rhombohedral MoS2, Cu replacing Mo (Cu(Mo)) / r²SCAN+rVV10 / dNN(Cu–S) at q = -2 2.28 Å / distance of the Cu atom from the lattice site, charge -2 0.57 Å
2H-WS2, Cu replacing W (Cu(W)) / DFT-HSE06 / dNN(Cu–S) at q = 0 2.30 Å / distance of the Cu atom from the lattice site, charge 0 0.36 Å / dNN(Cu–S) at q = -1 2.29 Å / distance of the Cu atom from the lattice site, charge -1 0.47 Å / dNN(Cu–S) at q = -2 2.29 Å / distance of the Cu atom from the lattice site, charge -2 0.48 Å